Calculated properties

formula & space group & system & experimental value & theory & calculated VBM–CBM gap [eV] \\
\hline
AlN & F-43m & - & band gap = 5.34 eV (zinc blende, indirect) & vdW-DF2 & 3.80 \\
KRhSe$_2$ & P$\bar{3}$m1, trigonal & - & - & DFT-HSE06 & 1.84 \\
Mg$_4$Te$_3$S & Cm, monoclinic & - & - & GW (G0W0 from HSE06) & 3.36 \\
Rh$_3$NiGa$_2$ & P2/m, monoclinic & at the lattice parameters of Rh$_3$PtGa$_2$ & - & DFT-r2SCAN & 0.00 \\
Sr$_3$Ta$_2$O$_8$ & R$\bar{3}$m, rhombohedral & at the lattice parameters of Ba$_3$Ta$_2$O$_8$ & - & DFT-r2SCAN & 4.44 \\
y-Y$_2$Si$_2$O$_7$ & - & - & - & DD-RSH-CAM & 9.15 \\
Ag$_2$CuSi & P4/mmm, tetragonal & - & - & sX-LDA & 0.00 \\
CaScNi2Al4 & Amm2 & - & - & r2SCAN-L & 0.00 \\